Calculated properties

Calculations on 3R-molybdenum ditelluride with r²SCAN+rVV10 yield a shear modulus of 27 GPa and a modulus of elasticity in tension of 66 GPa.
Calculations on YTa2Ru3 (P4/mmm) with DFT-r2SCAN yield a calculated VBM–CBM gap of 0.00 eV.
Calculations on cubic intermetallic Cu7Zn9 (Pm-3m, #221) with DFT (LDA) yield an E_f of -0.09 eV per atom.
With DFT-r2SCAN, we obtain for tetragonal intermetallic Fe4Pd5 (I4/mmm, #139) a V/N of 13.9 Å³/atom.